First-principles data

With LAK on r2SCAN geometries, we obtain for an O atom (bonded to 1 In and 2 Ga; 2.85 Å from the defect) at an O vacancy holding two H (charge 0; as two H on metals; the missing O was bonded to 1 In, 1 Ga and 2 Zn; nearest metals Zn at 1.9 Å, Ga at 1.9 Å, Zn at 2.2 Å, In at 2.8 Å and Ga at 3.4 Å) in In-Ga-Zn oxide (amorphous, 3:1:2 metal atomic ratio) (remark: such values missed their lab check; a learned potential made the glass) an oxygen-17 quadrupolar coupling C_Q of 5.83 MHz.